Crystal & Space group & System & Theory & Remark & Surface energy [J/m2] \\
\hline
(11$\bar{2}$0) Ru$_3$VGe$_2$ surface & P$\bar{3}$m1 & - & r²SCAN & - & 1.56 \\
CsBa3PbBi & Pmc21 & (011) surface & r²SCAN+rVV10 & may be polar & 0.50 \\